Computed values

At the r²SCAN+rVV10 level, a wurtzite Al0.75Y0.25N(0001) film sandwiched between N-terminated HfN(111) electrodes under short-circuit conditions (rock-salt HfN strained to fit a film 8 cation layers thick, ordered alloy with the less common cation in zigzag chains, sharp interfaces, single domain, polarized away from the interface in question) (remark: not checked against measurements; an electrode reconstructed; the film reconstructed here) shows an areal density of contacts from the film's N to the electrode's Hf of 10.7 per nm², a shortest length of contacts from the film's N to the electrode's Hf of 2.08 Å, a mean length of contacts from the film's N to the electrode's Hf of 2.14 Å, an areal density of contacts from the film's Y to the electrode's N of 2.7 per nm², a shortest length of contacts from the film's Y to the electrode's N of 2.28 Å and a mean length of contacts from the film's Y to the electrode's N of 2.28 Å.